Computed values

MS0 predicts that Ta3Mo [Immm] has an electronic density of states near the Fermi level (within about 0.2 eV) of 0.912 states/eV per atom and an average electron speed at the Fermi level of 5.007 10⁵ m/s.
GFN1-xTB (tight binding) gives MgTi2O4 spinel [Fd-3m] (-1% uniaxial strain along [001]) (remark: without LO-TO splitting) a maximum zone-center phonon frequency (no LO-TO splitting) of 552 cm⁻¹.
BEEF-vdW gives Pd3Si [C2/m] a theoretical band gap Eg of 0.00 eV.
PBEsol predicts that Fr2ZnF5 [P4/mmm] (-2% uniaxial strain along [110]) has a mean atomic volume of 22.1 A^3/atom.
PET-MAD-S 1.6 (machine-learned potential) gives Ga3AlNAs3 [Pmm2] (remark: without LO-TO splitting) a maximum zone-center phonon frequency (no LO-TO splitting) of 476 cm⁻¹.
HSE06 predicts that FePd7 [Fm-3m] has an electronic density of states near the Fermi level (within about 0.2 eV) of 0.478 states/eV per atom, a spin polarisation of the electronic states near the Fermi level of -63.19 % and a largest single-site spin moment (m_max) of 3.842 μ_B.
r2SCAN predicts that Ta4CN [I-4m2] (remark: doubtful) has an electrical resistivity at 300 K of 109.9 μΩ-cm.
HSE06 predicts that Sr5MgO6 [C2/m] has a theoretical band gap Eg of 4.94 eV.